Mo₅Se₈Te₂ (No. 8); PET-MAD-S 1.6+D3(BJ) (machine-learned potential); volume 21.7 Å³ per atom
In2AlGa2P3S3 (Pmm2); DFT (r2SCAN); density 3.803 g/cm3; mean nearest-neighbour (NN) spacing 2.349 Å; a 3.902 Å; unit-cell parameter b 11.93 Å; unit-cell parameter c 5.489 Å; average distance d_avg from Ga to the 4 nearest atoms 2.353 Å
Ba₂CrF₆ (No. 64); DFT (r2SCAN) (remark: doubtful: two programs disagree under PBEsol); max. atomic spin moment ms 3.738 μ_B
K₂TlCl₃ (No. 71), (001)-oriented surface, film 6.7 angstroms in thickness; rVV10+SOC; surface energy per unit area 0.38 J/m2
fcc Pd, substitutional arsenic, site fraction 1/27; DFT (r2SCAN); a 3.907 Å; average distance from the impurity site to the 12 nearest atoms 2.748 Å; volume change per atom 0.090 %
Ta₆TiC₇ (No. 166); MACE-MPA-0 (machine-learned potential); compression modulus 359 GPa
MgRuAs (No. 189), (10-10)-oriented surface, film 17.3 angstroms in thickness; r2SCAN+SOC; work function 4.20 eV
TiTaAl₂C₄ (No. 12), (010)-oriented surface, film 6.2 angstroms in thickness; DFT (PBEsol); surface energy per unit area 2.82 J/m2
Mg₃V₂O₈ (No. 64), titanium substitutional on vanadium, site fraction 1/4; DFT (r2SCAN); energy of substitution 1.01 eV
BZrN₂Cl (No. 119); HSE06@PBE; computed energy gap 4.05 eV
AuSnSb (No. 156), neutral tin-on-antimony antisite defect, 27-atom simulation cell; TM (remark: doubtful); N(E) within ~0.4 eV of EF 0.518 states/eV per atom
Hf₂InN (No. 160), (11-20)-oriented surface, film 8.0 angstroms in thickness; hybrid DFT (HSE06); work function 3.43 eV
HfZr₂S₆ (No. 148), two-dimensional crystal, number of layers: 1; DFT (LDA); electron affinity (EA) 5.49 eV
Ba₂Pt₆SnGe (No. 12), neutral platinum monovacancy (site 1 of 2), 30 atoms per supercell, pure elements as reference; hybrid DFT (HSE06) (remark: doubtful: it includes the strain energy of another functional's geometry); E_form 0.88 eV
CoPt₂Al₄ (No. 166), (0001)-oriented surface, film 13.5 angstroms in thickness; hybrid DFT (HSE06); computed energy gap 0.00 eV
Fe₃Pt₂Ni₃ (No. 99), neutral interstitial hydrogen, 32-atom simulation cell; DFT (r2SCAN); N(E) within ~0.4 eV of EF 0.672 states/eV per atom; spin polarization near the Fermi level -58.54 %; M_tot per cell 48.52 μ_B; max. atomic spin moment ms 3.259 μ_B